First-principles data

## bare Cu(111) versus amorphous SiO2 with 4.1 OH per nm², initial uptake of tetraisopropoxohafnium after the inhibitor (dimethylamino)trimethylsilane (100 Pa; a full layer wherever it stays), precursor at 10 Pa
transition-state theory on r2SCAN+rVV10 (no better than guessing on published processes) results
remark: this method missed its lab check on sticking probabilities; first steps on ideal surfaces, not a film's selectivity; one patch of a glass that a learned potential made; the slab has a lower form; this approach missed its lab check on selectivity; uptake on Cu(111) may be too high; uptake on SiO2 may be too high
lg of the substrate-to-substrate uptake rate ratio, Cu(111) divided by SiO2, T = 150 °C: 14.8
lg of the substrate-to-substrate uptake rate ratio, Cu(111) divided by SiO2, T = 250 °C: 13.9